Simulation summary

Q: What does rSCAN give for B2 NiAl?
A: The density of states N(E) averaged over approximately EF ± 0.2 eV is 0.379 states/eV per atom and the average band velocity magnitude at EF is 8.013 10⁵ m/s.